DFT results

LAK on r2SCAN geometries gives a Zn atom (bonded to 4 O; 3.68 Å from the defect) at an O vacancy holding two H (charge 0; as two H on metals; the missing O was bonded to 3 In and 1 Ga; nearest metals Ga at 1.9 Å, In at 2.3 Å, In at 2.6 Å, In at 2.6 Å and Ga at 3.3 Å) in amorphous multicomponent oxide with In, Ga and Zn cations in a mole ratio of 2:1:2 (remark: such values missed their lab check; a learned potential made the glass) a nuclear quadrupole coupling constant C_Q of ⁶⁷Zn of 16.3 MHz.
rev-vdW-DF2 predicts that the reaction Ru(Cp)* → Ru(cyclo[CCHCHCHCH])* + H* on Ru(0001) precovered with 3.9 N per nm² (surface cell area 1.02 nm²) (remark: this method missed its lab check on clean surfaces' barriers; the layer rearranges into a higher form than its reference, and a lower one may exist; the search may have missed a lower arrangement of the layer; it binds differently on the clean surface) has a coverage-induced shift of the transition-state energy from its clean-surface value, both relative to the gas phase of 0.19 eV.
r2SCAN predicts that Se on N's site in beta-Si3N4 in P63/m (on the N site with 3 Si neighbours at a mean 1.73 Å, net spin 1 μB at charge +2 and 0 μB at charge +1, in a metastable form at charge +1) (remark: one charge would lose its carrier to a band; from an extrapolated curve; such values missed their lab check) has a relaxation energy in charge state +2, from the equilibrium geometry of charge state +1 of 0.55 eV and a Huang–Rhys S of the final charge state +2 after a vertical transition at the geometry of charge state +1 of 8.2.
LAK on r2SCAN geometries gives an O atom (bonded to 1 In and 2 Ga; 4.00 Å from the defect) at an O vacancy (charge 0; the missing O was bonded to 1 In, 1 Ga and 2 Zn; nearest metals Ga at 1.7 Å, In at 1.8 Å, Zn at 2.5 Å, Zn at 2.6 Å and Ga at 3.4 Å) in amorphous InGaZnO4 cooled from the melt at 270 K/ps (remark: such values missed their lab check; a learned potential made the glass) a nuclear quadrupole coupling constant C_Q of ¹⁷O of 4.80 MHz.
HSE06-D3(BJ)//r2SCAN+rVV10 with a CCSD(T) cluster correction gives the etch step (*Si)SiH2Cl + HCl(g) → *SiH + SiH2Cl2(g) (HCl breaking the last Si-Si back bond) on H-terminated Si(111) (one H per surface Si atom) (1.15 nm² surface cell) (remark: not checked against measurements) a binding energy of the reactant to the surface (negative if bound) of -0.20 eV, an energy of the separated products relative to the separated reactants of -0.54 eV, a ΔE_rxn from isolated reactants to adsorbed products (before desorption) of -0.82 eV and a desorption energy of the gas-phase product of 0.28 eV.
ωB97X-D3(BJ) predicts that the gas-phase reaction between InF3 and SiH2 yielding the insertion product In(SiH2F)F2 has a R_In–F (reacting bond in reactant 1) of 1.92 Å, a Mayer's bond order for the reacting indium-fluorine bond in the first-listed reactant of 0.91 and a Hirshfeld partial charge on the In atom of the first reactant of 0.99 e.
r2SCAN+rVV10//rev-vdW-DF2 gives HBr adsorbate on Al3Ti(110), Al-terminated (remark: the same calculation in rev-vdW-DF2 missed its lab check) an E_ad (negative = bound) of -0.26 eV.
HSE06-D3(BJ)//r2SCAN+rVV10 predicts that the reaction Cl* + H* → HCl(g) (recombinative desorption) at two bonded surface atoms (Si-Cl and C-H) on otherwise H-covered 4H-SiC(11-20) (1.07 nm² surface cell) (remark: r2SCAN+rVV10 missed its lab check on barriers; no saddle was found) has an E_act of 4.14 eV.
HSE06 on r2SCAN geometries predicts that a Ga atom (bonded to 5 O at 1.88 to 2.02 Å) in a-InGaO (In:Ga = 2:1) (quenched, defect-free, sample ID 2) (remark: such values missed their lab check; a learned potential made the glass; the sign means little, as η is near 1) has a ⁷¹Ga quadrupole coupling constant (C_Q) of 7.2 MHz.
r2SCAN+rVV10 predicts that the reaction nPrCOOH → C4H7O2* + H* (nPrCOOH = butanoic acid) on amorphous Al2O3 with 7.2 OH per nm² (1.11 nm² cell) (remark: one patch of a glass that a learned potential made; other bonds change too; the slab has a lower form) has a length of the H-O bond created by the reaction, measured in the product of 1.04 Å.
r2SCAN+rVV10 gives polar orthorhombic (Pca21) Hf0.5Zr0.5O2 with Ca on 3.12% of the cation sites and compensating vacancies on 1.56% of the O sites ((001) film at 0% biaxial strain, one quasi-random Zr16Hf15CaO63 cell, uniform polarization reversal with the polar and spacer layers swapping roles) (remark: not checked against measurements) a ferroelectric switching barrier of 55.2 meV per formula unit, an energy offset of the reversed-polarization state from the starting state, without dopant migration of 17.1 meV per formula unit and a half of the polarisation reversal 2P_s along the c-axis of 49.6 μC/cm2.
LDA predicts that wurtzite-type AlN ((0001) film, ε_xx = ε_yy = -2%) (remark: not checked against measurements) has a clamped static relative permittivity perpendicular to the c axis of 7.77 and a static dielectric constant along c at fixed strain of 9.16.